First-principles data

NiTa (space group P4/nmm, #129) | SevenNet-l3i5 (machine-learned potential) | shear modulus (Hill average) 46.05 GPa | Young's modulus (Hill average) 130.0 GPa | elastic constant C11 270.6 GPa | elastic constant C12 241.2 GPa | elastic constant C13 222.2 GPa | elastic constant C33 305.7 GPa
RuAlCl6 (space group R-3m, #166) | rVV10 (remark: not the ground state) | largest spin moment on one atom 0.741 μB
Ba4Ca2HfO8 (space group I4/mmm, #139) | DFT (PBEsol) | hole mass (harmonic mean over directions) 0.872 m_e | highest zone-centre vibration of the computed cell 569.6 cm⁻¹
Au2GaBS4 (space group I-4, #82) | mTASK | electron effective mass 0.18 electron masses
Ti2PtPdGa2 (space group P-6m2) | DFT (PBEsol) (remark: without LO-TO splitting) | highest zone-center phonon 296 cm⁻¹
ω-elemental iron (space group P6/mmm, #191) | DFT (PBEsol) (remark: doubtful; without LO-TO splitting) | highest zone-center phonon 351 cm⁻¹
RbHS (rubidium bisulfide) (space group P21/m, #11) | HSE06 hybrid DFT | volume 27.2 Å³ per atom
Pb3Si5 (space group R3m, #160) | MACE-MPA-0 (machine-learned potential) | formation energy 0.40 eV per atom
Mg3CdS3Se (space group Cm) | DFT (PBEsol) | formation energy -1.18 eV per atom
AuNi5 (space group Cmmm, #65) | DFT (PBEsol) | density of states within about 0.4 eV of the Fermi level 1.510 states/eV per atom | spin polarisation near the Fermi level -61.76 % | largest spin moment on one atom 0.604 μB
Co4HfGa3 (space group Im-3m) | PBEsol+SOC | magnetic moment 0.12 μB per atom
Cs3RbCu2As2 (space group Pm, #6) | r2SCAN meta-GGA | lattice constant a 6.405 Å | lattice constant b 6.392 Å | lattice constant c 7.141 Å | density 4.630 g/cm³ | mean distance to the nearest neighbour 2.966 Å | β of the conventional cell 111.0 °